| Formula | Space group | System | Method | Result | lab value |
|---|---|---|---|---|---|
| Al4 C4 V1 | P2$_1$/m, #11 | double counting: fixed, bands: pbesol, kelvin: 600 | PBEsol+DMFT at 600 K with a fixed double counting | share of the density of states projected onto magnetic ions at the poorer gap edge in dynamical mean-field theory (0 if there is no gap or a wide band sets it) 0.00 % | - |
| N5 Ta4 | I4/m, #87 | - | r2SCAN | theoretical bandgap 0.0 eV | - |
| La4 Ni1 Sb5 | P$\bar{4}$m2, #115 | - | r2SCAN+rVV10 | crystal density 6.67 g/cm3; formation energy ΔE$_{cp}$ relative to the most competing phases 84 meV/atom; energy of cohesion 4.77 eV/atom; DOS at E$_F$ 0.44 per eV per atom | - |
| Be1 Ge2 P2 | I$\bar{4}$m2, #119 | - | r2SCAN+rVV10 | crystal density 3.91 g/cm3; formation energy ΔE$_{cp}$ relative to the most competing phases 36 meV/atom; energy of cohesion 4.06 eV/atom | - |
| Li5Fe2N4 | I222 | - | r2SCAN | G-modulus 68 GPa; tensile modulus 164 GPa | - |
| Co4 Ir1 Y1 | P$\bar{6}$m2, #187 | double counting: fixed, kelvin: 600 | r2SCAN+DMFT at 600 K with a fixed double counting | share of the density of states projected onto magnetic ions at the poorer gap edge in dynamical mean-field theory (0 if there is no gap or a wide band sets it) 0.00 % | - |
| Ti2O3 | Immm | - | r2SCAN+U | crystal density 4.23 g/cm3; formation energy ΔE$_{cp}$ relative to the most competing phases -40 meV/atom | Ti2O3 (R-3c): density 4.486 g/cm³ (298 K) |
| F8 Ge1 Hf1 | P6$_2$22, #180 | - | r2SCAN+rVV10 | magnetization M 0.0 μB/atom | - |